DFT results

Mg₂ZnSeS₂ (Cmc2₁), (3 1 0) slab
functional: r²SCAN+rVV10
surface energy: 0.63 J/m2

K7Ca8PbBi8Cl48 (P-1)
functional: HSEsol
remark: the magnetic order is undecided
net spin moment: 0.01 μ_B/atom